{"compound": "perovskite-type SrZrO3 co-doped on the Zr sublattice with 1 Mg and 2 Ta per 8 formula units", "system": "lowest arrangement found, stress-free, space group P-1", "method": "r²SCAN+rVV10", "remark": "not checked against measurements", "CN_eff(Mg)": 5.9, "max. Mg displacement from ideal site [Å]": 0.00, "avg. bond distance for Ta [Å]": 1.989, "shortest Ta–X bond (X = any bonded atom) [Å]": 1.958, "CN_eff(Ta)": 6, "max. Ta displacement from ideal site [Å]": 0.00}
{"compound": "rock-salt MgO with 4 Al for Mg and 2 Mg vacancies per 16 formula units", "system": "lowest arrangement found, stress-free, space group C2/m", "method": "r²SCAN+rVV10", "remark": "not checked against measurements", "CN_eff(Mg)": 5.8, "max. Mg displacement from ideal site [Å]": 0.13, "max. O displacement from ideal site [Å]": 0.28}
{"compound": "orthorhombic Pca2_1 ZrO2:Mg (3.12% of cation sites) with compensating vacancies on 1.56% and additional uncompensated vacancies on 1.56% of the O sites", "system": "stress-free, one quasi-random Zr31MgO62 cell", "method": "r²SCAN+rVV10", "CN_eff(Mg)": 5.6, "mean bond length of magnesium atoms [Å]": 2.108, "CN_eff(Zr)": 6.6, "mean bond length of zirconium atoms [Å]": 2.142, "CN_eff(O)": 3.4, "mean bond length of oxygen atoms [Å]": 2.140}